TaNbP2 in Pmm2, -3% biaxial strain in the (001) plane by PET-OMAD-S (machine-learned potential) => strain energy per atom 30.95 meV/atom, average of the two in-plane principal stresses (tension taken as positive) -10.80 GPa